First-principles data

At the GGA-PBEsol level, Sb on C's site in 4H-SiC [P63mc] (4H polytype, hexagonal (h) C site, charge +1) (remark: from a small supercell, whose images affect the defect strongly) shows an interatomic separation r(Sb-Si) for the 3 Si atoms closest to Sb of 2.30 Å, a k_stretch(Sb–Si) for the 3 nearest Si atoms of 18.2 eV/Å², an interatomic distance r(Sb–Si) to the 4th closest Si atom of 2.32 Å and a Sb–Si stretching force constant for the 4th nearest Si atom of 16.4 eV/Å².